DFT results

Compound	Symmetry	System	Theory	Remark	Result	measured
AgSc2F8	C2/m	-	mBEEF	doubtful: it includes the strain energy of another functional's geometry	energy of formation -3.33 eV per atom	-
CdLi2GeSe2Te2	Fmm2	under biaxial strain of -1% in the (010) plane	DFT-LDA	-	energy relative to the unstrained cell 1.100 meV/atom; mean in-plane stress, positive in tension -0.631 GPa	-
LaLuO3 (lanthanum lutetium oxide)	P6_3/mmc	same cell size and shape as LaScO3	HSE06+BSE	-	refractive index at 589 nm with excitons 2.094	-
In5Ga2Sb3As4	R3m	-3.6% uniaxial strain along [0001]	r²SCAN+D3(BJ)	-	volume 28.6 Å³ per atom	-
VB2	P63/mmc	-	r2SCAN meta-GGA	-	density 4.851 g/cm³; mean distance to the nearest neighbour 1.871 Å; lattice constant a 2.933 Å; lattice constant c 13.34 Å; mean distance from the V site to its 10 nearest neighbours 2.257 Å	VB2 (AlB2 type, P6/mmm): density 5.1 g/cm³ (X-ray density)
cubic magnesium silicide	-	-	HSE06 hybrid DFT	-	calculated smallest direct gap 2.531 eV	smallest direct gap 2.17 eV
AlGaTeSSe	P1	-	DFT (PBEsol)	-	volume 25.6 Å³ per atom	-
GaAlTe3	Cmc21	-	HSE06+D3(BJ)	-	volume 27.4 Å³ per atom	-
FeIr3Al2	P-3m1	-	DFT (PBEsol)	-	calculated band gap 0.00 eV	-
PbCdF6	R-3	under biaxial strain of +3% in the (0001) plane	r2SCAN meta-GGA	-	lattice constant c 14.99 Å; density 5.559 g/cm³; mean distance to the nearest neighbour 2.095 Å; shortest distance from F to its first shell of neighbours 2.077 Å; longest distance from F to its first shell of neighbours 2.222 Å	-
GaSrBa	F-43m	-	DFT (PBEsol)	without LO-TO splitting	top optical phonon 104 cm⁻¹	-
VHfP	P-62m	-	DFT (PBEsol)	-	bulk modulus 185 GPa	-
YAgS2	C2	-	r2SCAN meta-GGA	-	volume 22.2 Å³ per atom	-
PtTiSi	F-43m	under biaxial strain of +1% in the (110) plane	DD-RSH-CAM	-	calculated band gap 1.40 eV	-
Zr2PSeS	P2/m	-	r²SCAN+D3(BJ)	-	density of states within about 0.4 eV of the Fermi level 0.309 states/eV per atom; highest zone-centre vibration of the computed cell 387.3 cm⁻¹; energy of mixing from Zr2PS2 and Zr2PSe2 in the R-3m structure 0.220 meV/atom	-
In2Ga3P2Sb3	R3m	-	HISS+SOC	-	calculated band gap 0.15 eV	-
B20 nickel monosilicide	-	+1.2% axial strain in the [001] direction	DFT (PBEsol)	-	density of states within about 0.2 eV of the Fermi level 0.332 states/eV per atom; energy relative to the unstrained cell 0.635 meV/atom; uniaxial stress, positive in tension 1.209 GPa	-
corundum-type chromia	-	-	DFT-LDA	not the ground state	largest spin moment on one atom 3.074 μB	ordered moment 2.8 μB (corundum, for Cr, neutron diffraction)
Ag2CoSnS4	I-42m	-	DFT (PBEsol)	-	largest spin moment on one atom 1.911 μB	-
CaZrO3 (calcium zirconate)	R-3	-	HSE06+BSE	-	binding energy of the lowest direct exciton 1.026 eV; energy of the lowest bright exciton 5.542 eV; refractive index at 589 nm with excitons 2.051	CaZrO3 (orthorhombic perovskite, Pnma): refractive index 2.05 (at 589 nm, least principal value)
MoTa3O6	R3	same cell size and shape as V3MoO6	DFT (PBEsol)	without LO-TO splitting	top optical phonon 830 cm⁻¹	-
delta-TaNO	-	under biaxial strain of -4.5% in the (001) plane	r2SCAN meta-GGA	-	energy relative to the unstrained cell 58.49 meV/atom; mean in-plane stress, positive in tension -14.61 GPa	-
NbTaGe2Si2	C2/m	-	HSE06 hybrid DFT	-	density of states within about 0.2 eV of the Fermi level 0.239 states/eV per atom	-
SbPO4 (antimony phosphate)	Cmcm	-	DFT (PBEsol)	-	mean electronic relative permittivity 4.092; long-wavelength refractive index (mean over directions) 2.023	-
InPdSb	P3m1	-	r2SCAN meta-GGA	-	energy of formation -0.24 eV per atom	-
CaRaBaSeO6	F-43m	-	DFT (PBEsol)	-	bulk modulus 120 GPa	-
TiPdP	P-62m	-	PET-OMat-S (machine-learned potential)	without LO-TO splitting	top optical phonon 355 cm⁻¹	-
AlCoRuZr	F-43m	-	rev-vdW-DF2	-	volume 14.6 Å³ per atom	-
Mg2SSe	R-3m	-	r2SCAN meta-GGA	-	lowest optical phonon at the zone centre (negative if imaginary) 137.8 cm⁻¹; mean lattice thermal conductivity at 300 K 5.510 W/(m K); lattice thermal conductivity along the c axis at 300 K 5.506 W/(m K); mean lattice thermal conductivity at 300 K with a single isotope of each element 5.672 W/(m K)	-
MgCd2O3	P-3m1	-	DFT (PBEsol)	-	volume 11.8 Å³ per atom	-
SrSF	C2/m	-	DFT (PBEsol)	-	mean electron mass 2.12 electron masses	-
W3Mo2V	P4/mmm	-	HSE06 hybrid DFT	without LO-TO splitting	top optical phonon 339 cm⁻¹	-